Simulation summary

We ran LDA on the (110) facet of ordered InAs₀.₅Sb₀.₅ in I4̄2d (8.9 Å film) (remark: doubtful: it includes the strain energy of another functional's geometry) and found that its surface energy is 0.56 J/m^2.
When the (110) surface of RhPtGe in F-43m (10.1 Å film) is calculated with HSE, the computed VBM–CBM gap is 0.00 eV.
When a Sn_V center in beta-BaV₂P₄O₁₄ (1 in 4) is calculated with HSE, the computed occupied-unoccupied gap is 0.899 eV, the M_tot per cell is 7 Bohr magnetons and the highest spin magnetic moment among all atomic sites is 2.407 Bohr magnetons.
We ran r²SCAN on ZrCu₂Si₂ in Fmmm and found that its atomic volume is 14.3 A^3/atom.